Simulation summary

Sr2Ca2Bi2S in I4/mmm by BEEF-vdW (remark: doubtful: it includes the strain energy of another functional's geometry) -> formation energy -1.28 eV per atom
Co2N in P-31m by r²SCAN -> formation energy 0.20 eV per atom
K2CdGeSeS3 in Cm by HSE -> formation energy -0.92 eV per atom
CuAg3Al4O8 in R-3m by MACE-MPA-0 (machine-learned potential) -> formation energy -2.11 eV per atom
BaPdIn in C2/m by r²SCAN -> formation energy -0.69 eV per atom
Ta3MoW4B4 in Amm2 by r²SCAN -> formation energy -0.44 eV per atom
KPO2F2 (potassium difluorophosphate) in Pnma by GGA-PBEsol -> formation energy -2.55 eV per atom
SrBiSe2F in P4/nmm by PET-MAD-S 1.6+D3(BJ) (machine-learned potential) -> formation energy -2.00 eV per atom
Cd5S3Se2 in Immm by MS-B86bl (remark: doubtful: it includes the strain energy of another functional's geometry) -> formation energy -0.41 eV per atom
YScAl2O6 in Pmn21 by HSE -> formation energy -3.44 eV per atom
MgNiO3 in Pnma by DFT-LDA (remark: doubtful: it includes the strain energy of another functional's geometry) -> formation energy -1.68 eV per atom
BaMoW2Se3 in P21/m by r²SCAN -> formation energy -0.81 eV per atom
Hf5CoZn4 in P4/mmm by SevenNet-l3i5 (machine-learned potential) (remark: doubtful: it relaxed to a cell whose proportions differ from the given one's by over 8%) -> formation energy -0.26 eV per atom
ordered Cs0.5Rb1.5GeCl3Br in Amm2 by r²SCAN -> formation energy -1.65 eV per atom
Y2Pd6In in P-3m1 by MACE-MPA-0 (machine-learned potential) -> formation energy -0.74 eV per atom
RuRh2Pt6 in C2/m by PET-OMAD-S (machine-learned potential) -> formation energy -0.01 eV per atom